CmO<sub>2</sub> [No. 225], (311) surface plane, 9.7 Å thick
functional: DFT-PBEsol
remark: doubtful
density of states within about 0.2 eV of the Fermi level: 0.656 states/eV per atom
spin polarisation near the Fermi level: 100 %

In<sub>6</sub>Pd<sub>2</sub>Rh [No. 164], (0001) surface plane, 10.8 Å thick
functional: DFT-PBEsol
remark: doubtful
density of states within about 0.2 eV of the Fermi level: 0.494 states/eV per atom

TaCrC<sub>2</sub> [No. 123]
functional: r²SCAN+SOC
density of states within about 0.2 eV of the Fermi level: 0.240 states/eV per atom
largest spin moment on one atom: 2.534 μB
largest orbital moment on one atom, in size: 0.004 μB

CoNi4 [I4/m], (110) surface, 7.8 Å film
functional: DFT-r2SCAN
density of states within about 0.2 eV of the Fermi level: 1.063 states/eV per atom
spin polarisation near the Fermi level: -71.40 %
largest spin moment on one atom: 2.055 μB

Ga<sub>3</sub>InCu [No. 11], (010) surface plane, 3.9 Å thick
functional: DFT-HSE06
remark: doubtful
density of states within about 0.2 eV of the Fermi level: 0.251 states/eV per atom

Ga<sub>2</sub>Ni<sub>5</sub>Pt<sub>2</sub> [No. 12], (110) surface plane, 13.5 Å thick
functional: DFT-r2SCAN
density of states within about 0.2 eV of the Fermi level: 1.205 states/eV per atom

TiB [No. 62], (110) surface plane, 6.8 Å thick
functional: MVS
density of states within about 0.2 eV of the Fermi level: 0.566 states/eV per atom

Au<sub>2</sub>ScMg [No. 194]
functional: HSEsol
density of states within about 0.2 eV of the Fermi level: 0.509 states/eV per atom

Y<sub>3</sub>Ge<sub>2</sub> [No. 127]
functional: AM05
density of states within about 0.2 eV of the Fermi level: 0.853 states/eV per atom

InZr<sub>6</sub>C [No. 148]
functional: DFT-HSE06
density of states within about 0.2 eV of the Fermi level: 0.665 states/eV per atom

InZn<sub>2</sub>Ba<sub>4</sub> [No. 166], (10-11) surface plane, 9.8 Å thick
functional: DFT-r2SCAN
density of states within about 0.2 eV of the Fermi level: 0.804 states/eV per atom

YNiAl3 [Pnma], (001) surface, 21.1 Å film
functional: HSEsol
density of states within about 0.2 eV of the Fermi level: 0.334 states/eV per atom

Ni<sub>2</sub>Zr<sub>2</sub>Sc [No. 127], (100) surface plane, 7.3 Å thick
functional: HSE12s
density of states within about 0.2 eV of the Fermi level: 0.714 states/eV per atom

Nb<sub>2</sub>CaSrO<sub>6</sub> [No. 121], (100) surface plane, 8.4 Å thick
functional: HSE12s
density of states within about 0.2 eV of the Fermi level: 0.338 states/eV per atom

Pd<sub>5</sub>Pt<sub>2</sub>Fe<sub>2</sub> [No. 12], (100) surface plane, 8.2 Å thick
functional: DFT-HSE06
density of states within about 0.2 eV of the Fermi level: 0.435 states/eV per atom
spin polarisation near the Fermi level: -56.98 %
largest spin moment on one atom: 3.797 μB

CuYbAs<sub>2</sub> [No. 129], (100) surface plane, 3.9 Å thick
functional: DFT-HSE06
density of states within about 0.2 eV of the Fermi level: 0.217 states/eV per atom

FeMnCaSi<sub>2</sub> [No. 119], (100) surface plane, 7.7 Å thick
functional: HISS
density of states within about 0.2 eV of the Fermi level: 0.266 states/eV per atom
largest spin moment on one atom: 3.997 μB

Pt<sub>5</sub>Fe<sub>4</sub> [No. 139]
functional: r²SCAN+rVV10
density of states within about 0.2 eV of the Fermi level: 0.784 states/eV per atom
spin polarisation near the Fermi level: -55.76 %
largest spin moment on one atom: 3.345 μB

Mo<sub>5</sub>NbTa<sub>2</sub> [No. 139], (100) surface plane, 9.0 Å thick
functional: DFT-r2SCAN
density of states within about 0.2 eV of the Fermi level: 0.749 states/eV per atom

SnPdZr [No. 194]
functional: DFT-HSE06
density of states within about 0.2 eV of the Fermi level: 0.595 states/eV per atom

WNbTaSi<sub>6</sub> [No. 42], (100) surface plane, 9.2 Å thick
functional: DFT-HSE06
density of states within about 0.2 eV of the Fermi level: 0.266 states/eV per atom

Ni<sub>2</sub>Sc<sub>3</sub>Mg [No. 123], (101) surface plane, 9.1 Å thick
functional: TASK
density of states within about 0.2 eV of the Fermi level: 0.752 states/eV per atom

Hf3Au2CuAl3 [P-62m]
functional: HISS
density of states within about 0.2 eV of the Fermi level: 0.235 states/eV per atom

Ga<sub>5</sub>CoIr<sub>6</sub> [No. 71], (001) surface plane, 19.1 Å thick
functional: DFT-HSE06
density of states within about 0.2 eV of the Fermi level: 0.211 states/eV per atom
spin polarisation near the Fermi level: 1.99 %
largest spin moment on one atom: 2.332 μB

W2Cr [I4/mmm], (100) surface, 7.6 Å film
functional: DFT-r2SCAN
density of states within about 0.2 eV of the Fermi level: 0.723 states/eV per atom
spin polarisation near the Fermi level: 18.84 %
largest spin moment on one atom: 3.389 μB

AgPd<sub>6</sub>Mn<sub>2</sub> [No. 12], (001) surface plane, 7.8 Å thick
functional: WC
remark: not the ground state
density of states within about 0.2 eV of the Fermi level: 0.706 states/eV per atom
spin polarisation near the Fermi level: -14.96 %
largest spin moment on one atom: 4.050 μB

ZnZr<sub>5</sub> [No. 123], (110) surface plane, 4.5 Å thick
functional: DFT-HSE06
density of states within about 0.2 eV of the Fermi level: 0.952 states/eV per atom

GaCoGe [No. 129], (001) surface plane, 10.9 Å thick
functional: DFT (LDA)
density of states within about 0.2 eV of the Fermi level: 0.693 states/eV per atom
largest spin moment on one atom: 0.392 μB

Au<sub>6</sub>Pd<sub>2</sub>Cr [No. 12], (001) surface plane, 6.1 Å thick
functional: TM
remark: not the ground state
density of states within about 0.2 eV of the Fermi level: 0.558 states/eV per atom
spin polarisation near the Fermi level: 30.61 %
largest spin moment on one atom: 3.434 μB

V<sub>2</sub>Ti<sub>3</sub>N<sub>4</sub> [No. 12]
functional: DFT (LDA)
density of states within about 0.2 eV of the Fermi level: 0.301 states/eV per atom

CaLa4Zn5 [P4/mmm], (101) surface, 10.8 Å film
functional: DFT-HSE06
remark: doubtful
density of states within about 0.2 eV of the Fermi level: 0.708 states/eV per atom

Zr<sub>5</sub>YN<sub>6</sub> [No. 12], (010) surface plane, 14.6 Å thick
functional: DFT (LDA)
density of states within about 0.2 eV of the Fermi level: 0.324 states/eV per atom